crystal	symmetry	system	functional	me* [m0]
InScZnO4	R3m	P = 4 GPa	DFT (LDA)	0.27